Simulation summary

CoGa(110) deposited on Mg<sub>3</sub>NF<sub>3</sub>(100) was studied in r2SCAN+rVV10 with HSE06 band edges (remark: this method failed a lab check: a barrier's change between two metals on one substrate), where its Φ<sub>Bn</sub> equals 2.64 eV and its Φ<sub>Bp</sub> equals 2.84 eV.

Within r2SCAN with HSE06 band edges, Na on an AlP(001) substrate (remark: this method failed a lab check: a barrier's change between two contacts on one III–V crystal; this method failed a lab check: a barrier's change between two nitrides or other such compounds on Si or Ge) is found to have a Φ<sub>Bn</sub> of 0.83 eV and a Φ<sub>Bp</sub> of 1.43 eV.

Zr<sub>2</sub>InN(0001) deposited on Cu<sub>3</sub>TaSe<sub>4</sub>(110) was studied in r2SCAN+rVV10 with HSE06 band edges (remark: this method failed a lab check: a barrier's change between two metals on one substrate), where its Φ<sub>Bn</sub> equals 0.79 eV and its Φ<sub>Bp</sub> equals 1.61 eV.

Within r2SCAN with HSE06 band edges, Mg on an InGaP<sub>2</sub>(110) substrate (remark: this method failed a lab check: a barrier's change between two contacts on one III–V crystal; this method failed a lab check: a barrier's change between two nitrides or other such compounds on Si or Ge) is found to have a Φ<sub>Bn</sub> of 0.59 eV and a Φ<sub>Bp</sub> of 1.14 eV.

Within r2SCAN with HSE06 band edges, GdB<sub>2</sub> on a 6H-SiC(0001) substrate (remark: this method failed its lab check; 4f levels left out) is found to have a Φ<sub>Bn</sub> of 1.12 eV and a Φ<sub>Bp</sub> of 1.79 eV.

Within r2SCAN+rVV10 with HSE06 band edges, monolayer PtTe2 on As(01-12) (remark: this method failed a lab check: a barrier's change between two contacts, against spectra) is found to have a Φ<sub>Bn</sub> of 0.549 eV and a Φ<sub>Bp</sub> of 0.102 eV.

Within r2SCAN+rVV10 with HSE06 band edges, Co(0001) bonded to Si<sub>2</sub>N<sub>2</sub>O(110) (sinoite structure) is found to have a Φ<sub>Bn</sub> of 4.17 eV.

Within r2SCAN+rVV10 with HSE06 band edges, single-layer phosphorene contacted by TiS<sub>2</sub> (remark: this method failed a lab check: a barrier's change between two contacts, against spectra) is found to have a Φ<sub>Bn</sub> of 1.295 eV and a Φ<sub>Bp</sub> of 0.222 eV.